- Ti-doped Cu Σ5 (310)[001] symmetric tilt grain boundary (fcc), most compressed Cu substitutional site, solute coverage 1/0.81 nm⁻²: r2SCAN (remark: this method missed its lab check) energy change on moving the solute from a substitutional site in bulk Cu to the segregation site 0.39 eV